Simulation summary

[harmonic transition-state theory on rev-vdW-DF2] the reaction HCOOH* → HCO* + OH* on Mo(110) precovered with 2.3 (EtCp) per nm², 1.75 nm² cell (remark: this method missed its lab check on clean surfaces' barriers): 200 °C forward rate constant, log10(k/s⁻¹) = 9.8, 300 °C forward rate constant, log10(k/s⁻¹) = 10.4, 400 °C forward rate constant, log10(k/s⁻¹) = 10.9, log10 of the reverse reaction rate per site in s⁻¹ at unit coverages and 300 °C = -1.4
[harmonic transition-state theory on optB88-vdW//rev-vdW-DF2] the reaction Ir(CH2CHCH2)3* → Ir(CH2CHCH2)2(CH2CHCH)* + H* on Ir(211) precovered with 5.5 H per nm², 1.82 nm² cell (remark: the same calculation in rev-vdW-DF2 missed its lab check on clean surfaces' barriers; the barrier may be too high, as the path starts above the reactants' lowest state; may be too fast, as any rise to the separated fragments isn't counted): 200 °C forward rate constant, log10(k/s⁻¹) = 7.7, 300 °C forward rate constant, log10(k/s⁻¹) = 8.7, 400 °C forward rate constant, log10(k/s⁻¹) = 9.4
[harmonic transition-state theory on RPBE//rev-vdW-DF2] reaction Rh(cod)(Cp)* → Rh(cod)* + (Cp)* on Rh(111) precovered with 1.3 (Cp) per nm², 1.57 nm² cell, cod: 1,5-cyclooctadiene (remark: the path may rise further; only an estimate, as no saddle converged; may be too fast, as any rise to the separated fragments isn't counted; the reactant is unbound in this method, so this means little): 200 °C forward rate constant, log10(k/s⁻¹) = 8.0, 300 °C forward rate constant, log10(k/s⁻¹) = 8.8, 400 °C forward rate constant, log10(k/s⁻¹) = 9.4
[harmonic transition-state theory on optB88-vdW//rev-vdW-DF2] reaction HCOOH* → HCOO* + H* on Ru(0001) precovered with 1.3 DMPD per nm², 1.59 nm² cell, dmpd: 2,4-dimethylpentadienyl (remark: the same calculation in rev-vdW-DF2 missed its lab check on clean surfaces' barriers): 200 °C forward rate constant, log10(k/s⁻¹) = 12.6, 300 °C forward rate constant, log10(k/s⁻¹) = 12.7, 400 °C forward rate constant, log10(k/s⁻¹) = 12.8, log10 of the reverse reaction rate per site in s⁻¹ at unit coverages and 300 °C = 3.1